formula	space group	case	theory	remark	result
YSi2 (yttrium disilicide)	P6/mmm	substitutional Sc on the Y site (ScY), 1 in 8	LDA	doubtful: it includes the strain energy of another functional's geometry	substitution energy 0.60 eV
AgRh2Sc3(110)	P4/mmm	9.0 Å film	r2SCAN+D3(BJ)-ATM	-	work function 3.84 eV
C2Ti3V	P63/mmc	neutral interstitial N (N(i)), 48-atom cell	r²SCAN	doubtful: the cells may differ in a second way, such as a distortion that only some of them made, so their differences needn't come from the stated change	largest shift of a host atom 0.199 Å
Ti3Se4	P63/m	Hf substituting for Ti, 1 in 12	HSE06	doubtful: it includes the strain energy of another functional's geometry	substitution energy -0.07 eV
AgAuBr4Cu4I4	Imm2	-	MS-PBEl	doubtful: it includes the strain energy of another functional's geometry	energy of mixing from AgCu2I2Br2 and AuCu2I2Br2 in the Cmm2 structure 0.208 meV/atom
CaO6TeZr	P312	-	HSE06	-	computed widest gap near the Fermi level 4.676 eV; computed gap between filled and empty levels 4.676 eV
SrAg5Al7	Imm2	Pd substituting for Ag (12-fold site), 10% Pd	r²SCAN	-	lattice constant a 5.506 Å; lattice constant b 9.303 Å; lattice constant c 9.122 Å; mean distance from the doped site to its 12 nearest neighbours 2.889 Å; change in volume per atom -0.709 %
Sb2SeTe2	P21/m	ultrathin sheet, 1 layer	rVV10	-	ionization energy 5.38 eV
FePtSc2(110)	P4/mmm	6.7 Å film	r2SCAN+rVV10	-	net magnetic moment 0.40 μB/atom
ScInSnF6	P3	-	r2SCAN+rVV10	doubtful	computed smallest direct gap 3.606 eV
Ga3In5S4Se4	P1	substitutional Br on the Se site (BrSe) (site 2 of 4), 1 in 8	r2SCAN+D3(BJ)	doubtful: it includes the strain energy of another functional's geometry	substitution energy 1.02 eV
Al3NbPt12	P4/mmm	-	v2-sregTM	-	density of states within about 0.4 eV of the Fermi level 0.459 states/eV per atom